According to HSE06 ΔSCF on r2SCAN+rVV10 geometries, an O atom (in C4H10AlO3; bonded to 2 O) of the adsorbed product of the step O-AlEt2* + O3 → O-AlEt(CH2CH2-OOOH)* (earlier: AlEt3 monomer binds at O-H and loses Et as C2H6) on α-Al₂O₃ (0001) (hydroxylated, bridging OH: 15.3 nm⁻²) (adsorbate coverage of 0.73 per nm²) (remark: not checked against measurements; the product may have lower forms; less sure, as electrons probably drifted into a level that the hole pulls down) has an oxygen 1s core-level binding-energy shift relative to O bonded to 2 O in gaseous O₃ of -8.18 eV.

At the HSE06 ΔSCF on r2SCAN+rVV10 geometries level, an O atom (bonded to C, and to La of the surface; accepting an H bond from O) of intact adsorbed hexafluoroacetylacetone (enol) on bare hexagonal La2O3(0001) (coverage 0.83 per nm²) (remark: its lab check passed, but had no case like this; the substrate's O line converged slowly; a little less sure, as it converged slowly) shows a ΔEB(O 1s) relative to the substrate line of 2.80 eV.

At the r2SCAN ΔSCF on HSE06 geometries level, an O atom (bonded to 1 H at 0.97 Å and 3 Al at 1.91 to 1.98 Å; bonded to the added H; 1.8 Å into the amorphous Al2O3 from the interface) at interstitial H (charge +1; 1.1 Å into the amorphous Al2O3 from the interface) in a stack of amorphous Al2O3 on amorphous InGaZn4O7 (remark: atoms' shifts narrowly missed their lab check; one small model of the interface) shows a ΔBE(O 1s) vs. the interior mean of defect-free amorphous Al₂O₃ of 2.09 eV.

According to PBEsol ΔSCF on r2SCAN+rVV10 geometries, an O atom (bonded to O and 2 Hf of the surface) of adsorbed atomic O on clean monoclinic HfO₂(001) surface (adsorbate coverage of 0.95 per nm²) (remark: not checked against measurements; the surface is metastable, as it has a lower form; less sure, as electrons probably drifted into a level that the hole pulls down) has an O 1s binding energy shift relative to O bonded to 2 H in gas-phase H₂O of -1.99 eV.